Computed values

HSE06 gives interstitial-type H defect near the interface of an orthorhombic Hf0.5Zr0.5O2(100) layer on non-crystalline SiO2 (1.4 Å from interface 2 in a-SiO2, bonded to 1 O for q = +1 and to 1 Hf + 1 Zr for q = -1) (remark: one site in one model; its depth differs with its charge; this method missed its lab check) a trap energy above the o-Hf0.5Zr0.5O2 valence band maximum, +1/-1 transition of 4.66 eV, a transition level below conduction band of orthorhombic Hf0.5Zr0.5O2 (+1/-1) of 0.90 eV, a +1/-1 trap level above the valence band edge of amorphous SiO2 of 5.15 eV and a thermodynamic transition level (+1/-1), energy below the conduction band minimum of amorphous SiO2 of 2.32 eV.